formula & case & method & remark & result \\
\hline
non-crystalline Hf$_{2}$Si$_{2}$O$_{5}$N$_{2}$ & reaction Hf-O + NH3 → Hf-NH2 + H-O of one molecule with one Hf-O bond, a single 1.96 Å bond, picked for its low product energy, between the attacked Hf (bound to 6 O) and the leaving O (bound to 2 Hf, bond angle 147°) & rev-vdW-DF2 on r²SCAN+rVV10 geometries & barely checked against measurements; a learned potential made the glass; other bonds change too; probably about 0.2 eV too low, to judge by coupled cluster on molecules; the search is unsure in glasses with a metal; includes the molecule's move from another atom, where it may react more easily; the attacked bond doesn't fully break & reaction barrier measured from the molecule's most stable state beside the bond 1.40 eV \\
interstitial B near the interface of HfO2/SiO2 on Si(001) (model 2) & 0.0 Å into the amorphous SiO2 from interface 3, the second interface of SiO2 with HfO2, bonded to 2 O at charge +3, bonded to 2 Hf + 1 O at charge -1 & HSE06 & one site in one model; one charge is only metastable; a lower electronic state wasn't relaxed; includes a wider rearrangement of the stack; the defect moves or rebonds away from this site; a little of the charge lies in the stack's own bands; not converged with the cell's size; has a partly filled orbital; its depth differs with its charge; this method missed its lab check & energy of the +1/-1 charge transition level above the valence-band maximum of silicon 2.47 eV; (+1/-1) charge transition level below the CBM of Si -1.34 eV; E(+1/-1) − E$_{V}$, with E$_{V}$ of amorphous HfO$_{2}$ 5.22 eV; trap depth below the conduction band of amorphous HfO$_{2}$, +1/-1 transition 0.34 eV; E(+1/-1) − E$_{V}$, with E$_{V}$ of amorphous SiO$_{2}$ 6.05 eV; trap depth below the conduction band of amorphous SiO$_{2}$, +1/-1 transition 1.42 eV \\
the aqueous equilibrium [Fe(C2H7O7P2)(H2O)5]⁺ ⇌ [Fe(C2H6O7P2)(H2O)4] + H2O + H⁺ & ligand, in any protonation state: 1-hydroxyethane-1,1-diphosphonate & ωB97M-V/C-PCM//B3LYP-D4 with no outer waters and a literature proton hydration energy & the same calculation in ωB97M-V/SMD missed its lab check & acid ionization constant (pK_a) at 25 °C -6.1 \\
Si-H bond of SiF$_{3}$-H cleaved by HF with H$_{3}$O⁺ in water & 1 M pre-complexed etchant, +3 explicit H2O, associative route & ωB97M-V/SMD//B3LYP-D4 & this method missed its lab check & ΔG(separated reactants → reactant complex) at 25 °C 28.2 kJ mol⁻¹; Gibbs energy of the first transition state relative to the separated reactants (Si-F forms, Si-O forms and H transfer, 25 °C) 60.5 kJ/mol; free energy of the adduct intermediate relative to the isolated reactants at 25 °C 47.8 kJ mol⁻¹; Gibbs free energy ΔG at 25 °C of the second transition state, in which the Si–H bond breaks and hydrogen is transferred, referenced to infinitely separated reactants 71.9 kJ mol⁻¹; ΔG$_{PC}$ relative to isolated reactants (T = 25 °C) -59.8 kJ mol⁻¹ \\